Calculated properties

formula & symmetry & functional & result \\
\hline
RbHgRhF6 & P312 & r2SCAN meta-GGA & hole effective mass in the ab plane 34 m0 \\
NaInCl3 & R3 & r2SCAN+rVV10 & hole effective mass in the ab plane 5.8 m0; effective hole mass along the crystallographic c axis 2.4 m0 \\